Calculated properties

- CuPt-type In0.5Ga0.5As: HSE calculated band gap 0.50 eV [observed: In0.5Ga0.5As (alloy): band gap = 0.8 eV (polycrystal, 100 K, direct, n = 5e16 to 2.5e18 cm-3, photoconductivity)]
- Ce3Pr5N8 in #166: HSE (remark: 4f levels left out) calculated band gap 0.00 eV